Computed values

At the r2SCAN+rVV10 level, I6PtTl2 (No. 128) shows a reaction energy for release of solid iodine of 0.29 eV per I atom and a mass fraction released as I in the first step of 37.2 %. At the r2SCAN+rVV10 level, Cs5I3Se (No. 123) (remark: the crystal is unstable) shows a reaction energy for release of solid iodine of 3.39 eV per I atom. According to r2SCAN+D4, BrIZr (No. 160) (remark: the crystal is unstable) has a reaction energy for release of solid iodine of 1.36 eV per I atom. At the r2SCAN+rVV10 level, Ruddlesden–Popper Cl2Cs2I2Sn shows a reaction energy for release of solid iodine of 0.91 eV per I atom and a mass fraction released as I in the first step of 35.8 %. At the r2SCAN+rVV10 level, I10RuY6 (No. 2) shows a reaction energy for release of solid iodine of 2.10 eV per I atom and a mass fraction released as I in the first step of 5.7 %. According to optB86b-vdW, In2ZrI6 (I4/m) (remark: the crystal is unstable) has a reaction energy for release of solid iodine of 0.71 eV per I atom. According to rev-vdW-DF2, Br3I2Ta (No. 59) (remark: the crystal is unstable) has a reaction energy for release of solid iodine of -0.26 eV per I atom. According to rev-vdW-DF2, Ga2ZrI6 (P-31m) (remark: the crystal is unstable) has a reaction energy for release of solid iodine of 0.63 eV per I atom. At the r2SCAN+rVV10 level, I4MgZr (No. 156) (remark: the crystal is unstable) shows a reaction energy for release of solid iodine of 1.43 eV per I atom. According to r2SCAN+rVV10, I10OsY6 (No. 2) has a reaction energy for release of solid iodine of 1.96 eV per I atom and a mass fraction released as I in the first step of 2.1 %. At the optB86b-vdW level, Ca2I5InLa2 (No. 12) (remark: the crystal is unstable) shows a reaction energy for release of solid iodine of 1.30 eV per I atom. At the rev-vdW-DF2 level, Cs2PtI6 (Fm-3m) shows a reaction energy for release of solid iodine of 0.31 eV per I atom. At the r2SCAN+rVV10 level, Cs6I2PtSe (No. 99) (remark: the crystal is unstable) shows a reaction energy for release of solid iodine of 3.21 eV per I atom. According to r2SCAN+D4, ThTe2I2 (C2/m) has a reaction energy for release of solid iodine of 0.72 eV per I atom. According to r2SCAN+rVV10, HfI4Li (No. 2) (remark: the crystal is unstable) has a reaction energy for release of solid iodine of 1.17 eV per I atom. According to r²SCAN, cesium titanium iodide (No. 225) (species: I, start: crystal) has a reaction energy for release of solid iodine of 0.68 eV per I atom and a mass fraction released as I in the first step of 11.8 %. According to r2SCAN+rVV10, BiI4Tl (No. 13) (remark: the crystal is unstable) has a reaction energy for release of solid iodine of 0.56 eV per I atom. According to rev-vdW-DF2, Ba3I4Pt (No. 164) (remark: the crystal is unstable) has a reaction energy for release of solid iodine of 1.28 eV per I atom. At the optB86b-vdW level, K2MgSbI (P63/mmc) (remark: the crystal is unstable) shows a reaction energy for release of solid iodine of 2.69 eV per I atom. At the r2SCAN+D4 level, ZrNbI4Br (P-1) (remark: the crystal is unstable) shows a reaction energy for release of solid iodine of 0.85 eV per I atom. According to r2SCAN+rVV10, Ba4Cs2I9 (No. 2) (remark: the crystal is unstable) has a reaction energy for release of solid iodine of 3.12 eV per I atom.